Relaxed structures from a DFT study of Ca on Ga's site at the threading mixed (a+c) dislocation in GaN (P63mc)

They can include metastable forms and reference structures, such as a clean host or a free molecule. Learned potentials proposed many of the starting structures, and made any amorphous part.

The defect in the dipole's cell (CaGa335N336, charge -1), relaxed in r2SCAN:
672
Lattice="19.2073 -19.3712 2.4399 18.9034 19.3712 -3.2153 0 0 10.3674" pbc="T T T"
N 21.719 9.221 -1.776
N 16.997 11.973 -1.843
N 23.351 12.001 -1.793
N 15.601 14.817 -1.772
N 20.193 11.982 -1.748
N 18.78 14.763 -1.643
N 21.947 14.765 -1.63
Ga 28.039 7.467 -1.528
Ga 13.711 10.117 -1.507
Ga 15.31 7.272 -1.362
Ga 26.454 10.174 -1.381
N 20.647 17.539 -1.424
N 17.482 17.567 -1.433
Ga 16.913 10.105 -1.254
Ga 15.383 12.928 -1.284
Ga 26.611 4.733 -1.154
Ga 24.911 7.436 -1.214
Ga 23.305 10.166 -1.182
Ga 24.947 12.923 -1.186
Ga 18.554 7.346 -1.134
Ga 21.757 7.395 -1.088
Ga 20.125 10.134 -1.141
Ga 18.599 12.896 -1.112
Ga 21.789 12.911 -1.083
Ga 23.497 4.666 -0.951
Ga 17.204 15.689 -0.977
Ga 20.331 4.616 -0.916
Ga 20.386 15.674 -0.927
Ga 28.596 2.105 -0.821
Ga 25.427 1.957 -0.713
Ga 19.093 18.45 -0.707
Ga 35.34 0.965 -0.638
Ga 32.196 1.257 -0.634
Ga 19.135 1.825 -0.628
Ga 22.289 1.875 -0.644
Ga 27.295 -0.73 -0.392
N 32.601 4.816 -0.411
Ga 24.195 -0.876 -0.344
N 7.083 4.642 -0.272
Ga 12.85 0.539 -0.125
Ga 34.175 3.778 -0.135
N 10.358 4.573 -0.1
Ga 9.884 0.843 0.035
Ga 6.735 0.916 0.044
N 8.866 7.392 -0.048
Ca 29.695 -3.312 0.093
Ga 3.571 0.922 0.054
N 10.534 10.191 0.125
N 29.532 4.836 0.227
N 12.126 7.312 0.242
N 31.728 -4.558 0.308
Ga 16.794 -3.796 0.313
Ga 5.446 3.699 0.268
Ga 8.657 3.667 0.34
N 13.731 4.397 0.424
N 27.974 7.491 0.413
Ga 7.213 6.473 0.463
N 13.741 10.149 0.462
Ga 11.931 3.575 0.569
Ga 31.186 4.156 0.61
N 15.338 7.268 0.609
N 26.407 10.196 0.563
N 12.209 -4.765 0.722
Ga 10.43 6.413 0.656
N 24.89 7.429 0.732
N 16.929 10.115 0.71
N 15.392 12.953 0.683
Ga 15.405 -6.582 0.827
Ga 31.366 -6.369 0.85
N 26.585 4.702 0.789
N 18.569 7.329 0.829
N 20.122 10.137 0.816
N 23.282 10.174 0.768
N 18.587 12.916 0.848
N 24.901 12.954 0.762
N 10.65 -7.427 0.875
N 17.127 4.499 0.93
Ga 29.601 6.632 0.858
N 21.76 7.381 0.866
Ga 12.087 9.198 0.895
N 21.76 12.933 0.87
N 33.522 -1.684 1.005
N 20.358 4.584 1.043
N 23.516 4.632 1
Ga 13.678 6.285 1.037
Ga 28.019 9.289 1.047
N 17.152 15.723 0.983
N 20.34 15.707 1.029
N 28.706 2.015 1.144
Ga 13.711 12.038 1.122
N 7.558 -7.377 1.229
Ga 13.852 -4.054 1.182
N 30.381 -1.031 1.224
N 25.505 1.884 1.247
Ga 15.29 9.161 1.213
N 19.047 18.493 1.247
Ga 12.284 -6.577 1.327
N 9.233 -4.659 1.264
Ga 33.203 -3.597 1.281
N 35.358 1.015 1.322
N 32.196 1.288 1.318
N 19.164 1.782 1.331
N 22.329 1.841 1.313
Ga 26.5 6.543 1.294
Ga 24.882 9.258 1.333
N 16.006 1.639 1.351
Ga 28.177 3.839 1.37
Ga 16.958 6.393 1.412
Ga 18.519 9.197 1.415
Ga 16.946 11.978 1.373
Ga 23.347 11.998 1.441
Ga 15.454 14.794 1.431
Ga 10.698 -9.23 1.486
N 6.172 -4.601 1.495
Ga 20.192 6.451 1.548
Ga 23.37 6.486 1.51
Ga 21.722 9.229 1.455
Ga 20.168 11.979 1.479
N 11.204 -1.981 1.562
N 24.236 -0.917 1.611
N 27.401 -0.87 1.579
Ga 15.591 3.513 1.582
Ga 18.717 14.745 1.579
Ga 21.914 14.751 1.6
N 8.063 -1.845 1.684
N 14.761 -1.366 1.702
N 17.898 -1.055 1.718
N 21.074 -0.96 1.653
Ga 35.145 -0.879 1.741
Ga 18.807 3.652 1.741
Ga 25.131 3.737 1.663
Ga 9.171 -6.497 1.774
Ga 10.837 -3.819 1.847
N 4.905 -1.826 1.763
Ga 32.059 -0.646 1.846
N 12.832 0.571 1.805
Ga 21.994 3.701 1.758
N 34.131 3.837 1.799
Ga 17.427 17.531 1.788
Ga 20.605 17.515 1.803
N 23.032 -3.707 1.937
N 19.872 -3.747 2.014
N 26.265 -3.681 1.973
N 3.598 0.947 2.01
N 6.76 0.944 1.998
N 9.898 0.885 1.987
Ga 23.977 0.953 2.025
Ga 27.194 1.019 1.953
N 23.071 -14.724 2.126
Ga 7.775 -3.703 2.134
Ga 17.667 0.832 2.1
Ga 20.807 0.913 2.069
Ga 30.474 1.841 2.092
Ga 33.841 1.971 2.108
N 19.902 -14.721 2.188
N 21.626 -6.485 2.184
N 24.822 -6.46 2.166
N 16.772 -3.88 2.249
Ga 14.654 0.579 2.248
N 5.471 3.723 2.226
N 21.632 -11.979 2.27
N 24.829 -11.971 2.259
N 23.273 -9.224 2.263
N 26.489 -9.21 2.331
N 28.065 -6.442 2.325
Ga 4.644 -3.686 2.258
Ga 25.893 -1.798 2.336
N 8.686 3.701 2.302
N 16.788 -14.656 2.374
N 18.478 -11.967 2.425
N 20.097 -9.245 2.356
N 18.478 -6.536 2.367
N 29.653 -3.707 2.435
Ga 19.555 -1.881 2.432
Ga 22.719 -1.835 2.37
Ga 29.087 -1.774 2.379
Ga 12.88 -1.396 2.405
Ga 9.709 -0.999 2.387
N 31.042 3.779 2.438
N 7.236 6.491 2.424
Ga 19.611 -18.452 2.524
Ga 16.392 -2.033 2.529
Ga 3.355 -0.92 2.494
Ga 6.526 -0.926 2.454
N 11.96 3.597 2.526
N 16.945 -9.251 2.611
N 10.466 6.431 2.623
Ga 21.478 -15.683 2.724
N 15.348 -11.922 2.736
Ga 21.498 -4.618 2.682
Ga 24.688 -4.576 2.654
Ga 11.564 1.702 2.719
Ga 2.045 1.848 2.735
Ga 8.386 1.822 2.731
Ga 5.214 1.855 2.716
Ga 18.34 -15.68 2.831
Ga 23.248 -7.363 2.841
N 15.346 -6.556 2.766
N 31.372 -6.351 2.799
Ga 27.981 -4.548 2.816
Ga 32.678 4.665 2.84
N 29.547 6.554 2.796
Ga 20.066 -12.919 2.938
Ga 23.226 -12.906 2.856
Ga 21.703 -10.15 2.937
Ga 24.878 -10.124 2.918
Ga 20.096 -7.406 2.946
Ga 26.449 -7.331 2.902
Ga 18.393 -4.68 2.852
Ga 7.101 4.62 2.95
N 12.122 9.194 2.869
N 13.794 -9.232 3.001
N 13.732 -3.777 3.001
N 13.738 6.294 3.015
N 27.974 9.256 2.988
Ga 18.559 -10.161 3.112
Ga 28.09 -10.111 3.053
Ga 10.361 4.535 3.112
N 13.739 12.052 3.094
Ga 16.944 -12.886 3.166
N 12.21 -11.882 3.181
Ga 16.977 -7.435 3.229
Ga 29.688 -7.284 3.174
N 33.129 -3.549 3.236
N 26.447 6.502 3.237
Ga 8.855 7.389 3.169
N 15.322 9.161 3.183
N 12.22 -6.522 3.267
Ga 15.324 -4.718 3.324
N 28.088 3.757 3.311
N 24.856 9.243 3.279
Ga 10.497 10.209 3.342
N 16.972 11.99 3.341
Ga 15.423 -10.134 3.437
N 10.641 -9.197 3.428
Ga 31.294 -4.407 3.376
N 16.984 6.376 3.377
N 18.535 9.193 3.376
N 21.717 9.221 3.408
N 20.183 11.987 3.436
N 23.347 12.002 3.391
N 15.486 14.838 3.403
N 15.538 3.519 3.524
Ga 29.671 4.77 3.489
N 20.182 6.43 3.504
N 23.336 6.46 3.459
Ga 12.082 7.3 3.451
N 18.743 14.769 3.54
Ga 13.845 -12.777 3.575
N 25.058 3.7 3.606
N 21.934 14.767 3.554
Ga 13.847 -7.438 3.663
N 9.111 -6.457 3.717
N 35.103 -0.821 3.696
N 18.765 3.622 3.699
N 21.939 3.663 3.711
Ga 13.765 4.419 3.657
Ga 28.039 7.461 3.658
Ga 13.69 10.156 3.657
N 17.45 17.573 3.747
N 10.741 -3.736 3.782
N 32.065 -0.569 3.788
Ga 15.303 7.285 3.817
Ga 26.454 10.172 3.803
N 20.633 17.539 3.759
Ga 12.272 -10.095 3.854
N 27.062 1.009 3.9
N 30.299 1.405 3.943
Ga 16.904 10.116 3.926
Ga 15.353 12.947 3.9
Ga 12.357 -4.722 3.968
N 17.614 0.79 4.049
N 20.741 0.865 4.021
N 23.89 0.907 3.979
Ga 26.609 4.728 4.033
Ga 18.551 7.35 4.049
Ga 24.911 7.434 3.97
Ga 20.122 10.136 4.042
Ga 23.304 10.165 4.002
Ga 24.946 12.922 3.997
Ga 10.715 -7.408 4.12
N 7.707 -3.654 4.08
N 33.842 2.083 4.056
Ga 17.084 4.553 4.142
Ga 21.757 7.394 4.095
Ga 18.586 12.901 4.071
Ga 21.784 12.912 4.1
N 4.589 -3.647 4.209
Ga 33.443 -1.751 4.198
N 14.615 0.55 4.181
Ga 23.5 4.659 4.231
Ga 17.156 15.697 4.188
N 22.643 -1.888 4.322
N 25.792 -1.846 4.286
N 28.922 -1.706 4.293
N 12.824 -1.326 4.34
N 9.649 -0.949 4.346
Ga 20.331 4.616 4.266
Ga 20.369 15.675 4.254
N 19.492 -1.938 4.386
N 3.302 -0.878 4.448
N 6.467 -0.88 4.41
Ga 28.569 2.091 4.373
N 19.634 -18.42 4.481
Ga 7.581 -7.377 4.471
Ga 9.26 -4.686 4.508
N 16.385 -2.114 4.479
Ga 35.336 0.961 4.549
Ga 22.292 1.871 4.538
Ga 25.438 1.93 4.459
Ga 19.079 18.45 4.474
N 21.43 -4.665 4.633
N 24.616 -4.622 4.61
Ga 30.291 -0.487 4.635
Ga 32.223 1.23 4.572
Ga 15.984 1.715 4.573
Ga 19.136 1.825 4.555
N 21.494 -15.66 4.678
Ga 6.16 -4.616 4.732
N 11.501 1.783 4.677
N 1.998 1.889 4.688
N 5.171 1.894 4.671
N 8.347 1.868 4.687
N 18.34 -15.648 4.781
N 23.233 -12.891 4.811
N 23.218 -7.387 4.797
N 18.308 -4.742 4.797
N 27.859 -4.573 4.77
Ga 11.151 -2.069 4.796
Ga 24.2 -0.885 4.839
Ga 27.297 -0.77 4.783
N 32.553 4.768 4.772
N 20.055 -12.904 4.888
N 21.684 -10.152 4.888
N 24.882 -10.124 4.876
N 20.045 -7.431 4.894
N 26.444 -7.35 4.869
Ga 8.03 -1.879 4.911
Ga 14.734 -1.283 4.939
Ga 17.879 -0.994 4.94
Ga 21.048 -0.924 4.879
N 7.083 4.645 4.912
N 28.116 -10.11 5.021
Ga 4.871 -1.849 4.992
N 16.906 -12.872 5.108
N 18.518 -10.166 5.057
Ga 12.85 0.539 5.059
Ga 34.162 3.772 5.05
N 10.357 4.575 5.084
N 8.868 7.401 5.137
Ga 18.09 -17.514 5.239
N 16.902 -7.473 5.172
N 29.726 -7.285 5.154
Ga 19.858 -3.709 5.246
Ga 23 -3.676 5.16
Ga 26.186 -3.627 5.192
Ga 9.883 0.844 5.219
Ga 3.569 0.922 5.238
Ga 6.734 0.916 5.227
N 15.202 -4.812 5.262
N 10.542 10.215 5.316
Ga 19.95 -14.758 5.423
Ga 23.105 -14.749 5.356
N 15.359 -10.165 5.379
Ga 21.627 -6.459 5.417
Ga 24.805 -6.424 5.397
N 31.34 -4.387 5.373
Ga 29.426 -3.543 5.399
N 29.55 4.813 5.42
N 12.125 7.315 5.426
N 13.758 -12.859 5.515
Ga 21.661 -11.989 5.503
Ga 24.84 -11.973 5.485
Ga 23.28 -9.211 5.492
Ga 16.794 -3.798 5.496
Ga 5.446 3.7 5.452
Ga 8.656 3.668 5.523
Ga 16.849 -14.722 5.613
Ga 20.123 -9.239 5.592
Ga 26.477 -9.186 5.554
N 13.771 -7.477 5.603
Ga 18.5 -6.51 5.608
Ga 28.02 -6.375 5.565
N 13.729 4.398 5.606
Ga 7.215 6.477 5.647
N 27.98 7.484 5.596
N 13.75 10.134 5.631
Ga 18.524 -11.992 5.664
N 26.41 10.193 5.747
N 12.209 -10.132 5.794
Ga 11.929 3.576 5.752
Ga 10.43 6.415 5.84
N 15.339 7.264 5.789
Ga 16.988 -9.269 5.854
Ga 31.298 -6.268 5.947
N 12.208 -4.767 5.905
Ga 31.176 4.063 5.871
N 24.888 7.433 5.915
N 16.931 10.112 5.892
N 15.409 12.957 5.874
N 24.904 12.953 5.946
Ga 15.4 -11.98 5.981
Ga 15.404 -6.585 6.011
N 26.581 4.713 5.973
Ga 29.607 6.616 6.043
N 18.568 7.328 6.012
N 21.757 7.384 6.048
N 20.123 10.137 5.998
N 23.283 10.175 5.951
N 18.596 12.917 6.031
N 10.65 -7.43 6.059
N 17.124 4.498 6.112
Ga 12.088 9.199 6.08
N 21.764 12.933 6.053
Ga 13.85 -9.267 6.245
N 33.457 -1.665 6.169
N 20.353 4.586 6.226
N 23.504 4.643 6.18
Ga 13.677 6.284 6.221
Ga 28.022 9.285 6.23
N 17.205 15.735 6.15
N 20.357 15.71 6.209
N 28.626 2.038 6.314
Ga 13.763 11.972 6.314
Ga 12.277 -11.928 6.425
N 7.557 -7.378 6.413
N 9.231 -4.661 6.447
Ga 13.852 -4.056 6.366
Ga 33.067 -3.558 6.411
N 25.456 1.917 6.414
Ga 15.3 9.147 6.397
N 19.058 18.497 6.428
Ga 12.283 -6.579 6.512
N 30.277 -0.461 6.546
N 35.351 1.025 6.509
N 32.237 1.366 6.493
N 16.003 1.639 6.534
N 19.156 1.783 6.513
N 22.311 1.848 6.494
Ga 26.499 6.55 6.479
Ga 24.882 9.26 6.517
Ga 28.177 3.857 6.562
Ga 16.959 6.39 6.596
Ga 18.522 9.195 6.599
Ga 21.722 9.231 6.639
Ga 16.965 11.97 6.56
Ga 23.35 11.998 6.625
Ga 15.57 14.798 6.631
Ga 10.698 -9.233 6.671
N 6.168 -4.601 6.679
N 11.202 -1.982 6.746
N 27.256 -0.757 6.698
Ga 20.191 6.452 6.731
Ga 23.367 6.493 6.693
Ga 20.174 11.977 6.663
N 21.058 -0.958 6.835
N 24.199 -0.901 6.791
Ga 15.59 3.513 6.766
Ga 25.116 3.76 6.842
Ga 18.749 14.745 6.764
Ga 21.925 14.751 6.784
N 4.9 -1.827 6.947
N 8.061 -1.845 6.868
N 14.758 -1.367 6.885
N 17.892 -1.055 6.902
Ga 35.118 -0.87 6.922
Ga 18.804 3.652 6.924
Ga 21.987 3.706 6.941
Ga 9.171 -6.499 6.957
Ga 10.836 -3.82 7.03
Ga 32.084 -0.588 7.038
N 12.83 0.569 6.988
N 34.145 3.872 6.984
Ga 17.446 17.538 6.975
Ga 20.614 17.517 6.986
N 23.001 -3.704 7.115
N 26.165 -3.64 7.139
Ga 27.106 1.087 7.145
N 18.045 -17.46 7.193
N 19.861 -3.748 7.197
N 3.596 0.946 7.193
N 6.758 0.943 7.182
N 9.897 0.884 7.17
Ga 23.95 0.966 7.207
Ga 30.34 1.467 7.171
N 23.07 -14.723 7.31
Ga 7.773 -3.704 7.317
N 29.303 -3.414 7.27
Ga 17.663 0.832 7.284
Ga 20.795 0.915 7.252
Ga 33.846 2.014 7.307
N 19.898 -14.722 7.372
N 24.831 -11.966 7.443
N 23.273 -9.223 7.446
N 21.624 -6.487 7.369
N 24.822 -6.452 7.356
N 16.767 -3.882 7.433
Ga 4.638 -3.686 7.441
Ga 28.928 -1.548 7.39
Ga 14.652 0.578 7.432
N 5.471 3.722 7.41
N 21.631 -11.979 7.454
N 20.095 -9.248 7.539
N 26.495 -9.193 7.515
N 28.079 -6.395 7.518
Ga 25.848 -1.764 7.531
N 8.686 3.7 7.486
N 16.776 -14.662 7.556
N 18.474 -11.971 7.609
N 18.475 -6.539 7.551
Ga 19.545 -1.881 7.616
Ga 22.697 -1.833 7.552
Ga 12.878 -1.397 7.588
Ga 9.707 -1 7.57
Ga 6.523 -0.926 7.638
N 7.237 6.491 7.607
Ga 19.608 -18.454 7.708
Ga 16.388 -2.035 7.713
Ga 3.348 -0.921 7.676
N 11.959 3.596 7.709
N 31.069 3.817 7.69
N 16.939 -9.258 7.795
Ga 24.644 -4.567 7.846
N 10.466 6.428 7.806
Ga 21.476 -15.683 7.908
N 15.333 -11.94 7.921
N 15.344 -6.559 7.95
N 31.425 -6.344 7.949
Ga 21.482 -4.619 7.867
Ga 11.563 1.701 7.903
Ga 2.043 1.847 7.918
Ga 8.385 1.821 7.914
Ga 5.213 1.854 7.899
Ga 18.334 -15.681 8.014
Ga 23.226 -12.904 8.039
Ga 23.248 -7.364 8.027
Ga 18.386 -4.683 8.036
Ga 27.877 -4.449 7.964
Ga 32.682 4.708 8.02
N 29.544 6.573 7.979
Ga 20.064 -12.919 8.121
Ga 21.703 -10.15 8.121
Ga 24.883 -10.117 8.102
Ga 20.095 -7.409 8.13
Ga 26.462 -7.308 8.098
Ga 7.102 4.619 8.133
N 12.128 9.188 8.052
Ga 28.094 -10.099 8.238
N 13.791 -9.237 8.184
N 13.73 -3.779 8.184
N 13.739 6.29 8.199
N 27.973 9.262 8.171
Ga 16.938 -12.89 8.35
Ga 18.557 -10.164 8.296
Ga 10.361 4.533 8.296
N 13.791 11.981 8.28
N 12.205 -11.888 8.363
Ga 16.974 -7.44 8.412
Ga 29.697 -7.249 8.367
N 33.26 -3.519 8.39
N 26.446 6.509 8.422
Ga 8.856 7.388 8.352
N 15.338 9.138 8.367
N 12.22 -6.524 8.451
Ga 15.321 -4.72 8.509
N 28.091 3.775 8.497
N 24.857 9.245 8.463
Ga 10.499 10.212 8.519
Ga 15.417 -10.145 8.62
N 10.642 -9.2 8.612
Ga 29.684 4.775 8.65
N 16.989 6.368 8.561
N 23.335 6.465 8.642
Ga 12.082 7.296 8.635
N 18.543 9.186 8.559
N 15.539 3.517 8.708
N 20.184 6.428 8.688
Ga 13.827 -12.81 8.753
Ga 13.846 -7.442 8.847
Ga 31.832 -4.684 8.822
N 25.051 3.719 8.788
Ga 13.765 4.416 8.841
N 9.112 -6.458 8.9
N 35.123 -0.816 8.876
N 18.766 3.621 8.883
N 21.938 3.667 8.896
Ga 12.271 -10.102 9.039
N 10.741 -3.737 8.965
N 32.087 -0.564 8.963
N 27.04 1.077 9.104
N 30.323 1.439 9.119
Ga 12.357 -4.724 9.152
N 28.831 -1.441 9.243
N 17.614 0.791 9.233
N 20.74 0.868 9.205
N 23.887 0.921 9.165
Ga 10.716 -7.411 9.304
N 7.71 -3.655 9.263
N 33.843 2.091 9.26
Ga 17.086 4.549 9.327
N 4.596 -3.647 9.391
Ga 33.473 -1.716 9.423
N 14.614 0.55 9.365
N 22.638 -1.882 9.507
N 25.787 -1.817 9.488
N 12.825 -1.326 9.524
N 9.65 -0.949 9.529
N 19.491 -1.935 9.571
N 3.308 -0.878 9.63
N 6.47 -0.88 9.593
N 19.63 -18.421 9.664
Ga 7.583 -7.379 9.654
Ga 9.262 -4.687 9.691
N 16.384 -2.113 9.663
N 21.425 -4.661 9.818
N 24.597 -4.61 9.803
Ga 30.265 -0.458 9.795
Ga 15.984 1.715 9.757
N 21.495 -15.661 9.861
Ga 6.164 -4.617 9.915
N 27.793 -4.576 9.891
N 11.501 1.783 9.86
N 2.001 1.89 9.871
N 5.172 1.894 9.854
N 8.348 1.867 9.871
N 18.343 -15.645 9.964
N 23.234 -12.892 9.994
N 23.219 -7.386 9.981
N 18.307 -4.74 9.98
Ga 11.152 -2.07 9.979
N 20.058 -12.902 10.071
N 21.687 -10.15 10.072
N 24.883 -10.126 10.059
N 20.047 -7.429 10.077
N 26.446 -7.358 10.056
Ga 8.031 -1.879 10.095
Ga 14.734 -1.282 10.123
Ga 17.878 -0.993 10.124
Ga 21.046 -0.92 10.063
N 18.522 -10.161 10.24
N 28.12 -10.109 10.203
Ga 4.875 -1.849 10.175
N 16.915 -12.859 10.291
N 29.749 -7.267 10.338
Ga 22.994 -3.669 10.347
Ga 18.088 -17.512 10.421
N 16.905 -7.467 10.355
N 15.203 -4.809 10.446
Ga 19.856 -3.706 10.431
Ga 26.202 -3.636 10.364
Ga 23.106 -14.75 10.539
Ga 19.953 -14.757 10.606
N 15.366 -10.151 10.56
Ga 21.629 -6.457 10.599
Ga 24.81 -6.419 10.573
N 13.773 -12.821 10.692
Ga 21.664 -11.988 10.686
Ga 24.841 -11.974 10.668
Ga 23.283 -9.209 10.675
Ga 26.479 -9.186 10.736
Ga 28.019 -6.326 10.716
Ga 16.86 -14.707 10.797
Ga 18.532 -11.985 10.847
Ga 20.126 -9.236 10.776
N 13.772 -7.472 10.786
Ga 18.502 -6.506 10.791
N 12.21 -10.123 10.978
Ga 16.994 -9.262 11.036
Ga 15.41 -11.963 11.16
Ga 13.852 -9.262 11.427
Ga 12.279 -11.92 11.605
N 18.049 -17.457 12.376
